Calculated properties

formula	system	functional	remark	reaction energy [eV]	reaction energy (to the product, at the best site found) [eV]
clean Ge(001)-(2×1) apart from the reaction site	reaction SiH3* → SiH2* + H* (decomposition of an adsorbed fragment; the group's H moves to a surface Ge atom that is three or more bonds from its site, and its Si atom bonds to a surface Ge atom that is two bonds from its site) at the two atoms of one dimer (Ge-SiH3 and Sn-H), in-plane supercell area 2.56 nm²	rev-vdW-DF2//r2SCAN+rVV10	not checked against measurements; a bare dimer is flat rather than buckled in some state	0.59	-0.02